YbH2 in P-62m by DFT (r2SCAN) → net magnetization 0.00 Bohr magnetons per atom
Cs2AgRhF6 in Fm-3m by r²SCAN+rVV10 → mass density 5.81 g/cm3, formation energy with respect to competing phases -37 meV atom⁻¹, crystal binding energy relative to isolated atoms 3.90 eV atom⁻¹
Ge2Br in P-3m1 by r²SCAN+D4 → net magnetization 0.00 Bohr magnetons per atom
ScInSe2 in R-3m, temperature: 600, bands: hse06, carriers: electrons, doping: 19 by phonons at Γ and the response to a field (r²SCAN+rVV10) → low-frequency dielectric constant used as input to AMSET 40.7, effective polar optical phonon energy ħω_po 19 meV
CsBaAs in Pnma by r²SCAN+rVV10 → pressure coefficient of the mean refractive index 27.97 10⁻³ per GPa, largest stress-optical coefficient 35.58 per TPa, maximum acousto-optical figure of merit n⁶p²/(ρv³) for longitudinal sound waves 58.5 10⁻¹⁵ s³/kg, Brillouin figure (n⁷p²/ρv)_max 548.6 10⁻⁹ m² s/kg
CsNbWO6 in Imma by hybrid DFT (HSE06) → enthalpy of formation -2.45 eV atom⁻¹
BiInSe2 in P4/mmm by r²SCAN+rVV10 → mass density 7.44 g/cm3, formation energy with respect to competing phases 145 meV atom⁻¹, crystal binding energy relative to isolated atoms 3.02 eV atom⁻¹, DOS at EF 0.33 per eV per atom
Nd3CuGeO7 in P63 by DFT (r2SCAN) → mass density 7.08 g/cm3
ZnFe2GeO6 in R3 by r²SCAN+U → computed lowest direct bandgap 2.57 eV
S3O8 in Cm by r²SCAN+rVV10 → mass density 2.25 g/cm3, formation energy with respect to competing phases 44 meV atom⁻¹, crystal binding energy relative to isolated atoms 4.00 eV atom⁻¹
SnSe in I4mm by r²SCAN+rVV10 → mass density 6.07 g/cm3, crystal binding energy relative to isolated atoms 3.52 eV atom⁻¹ [lab value: SnSe (Pnma): density 6.17 g/cm³ (273 K), cohesive energy 619 kJ/mol, or 3.21 eV per atom (heats of formation)]
Tl2BaTe2 in P-3m1 by DD-RSH-CAM with spin-orbit coupling → computed difference between the lowest direct and fundamental band gaps (E_dir − Eg) in DD-RSH-CAM 0.02 eV
CsNb2CSe2 in P4/mmm by r²SCAN+rVV10 → enthalpy of formation -0.72 eV atom⁻¹
ordered SnSe0.5S0.5 in Pmn21 by a calculation of effective masses (r²SCAN on HSE06+D3's structure, without spin-orbit coupling) → ⟨mh*⟩ 0.22 m_0, m*_DOS,e 0.57 m_0, electron effective mass in the lightest direction 0.09 m_0, heaviest principal electron mass 0.56 m_0, energy of the next band above the CBM at the same k-point, relative to the CBM 2.20 eV, hole DOS mass 0.60 m_0
ZnSbBr4 in P-42c by r²SCAN+rVV10 → enthalpy of formation -0.75 eV atom⁻¹
Mg3N2 in R-3c by DFT (r2SCAN) → shear modulus G 86 GPa, Young's modulus 208 GPa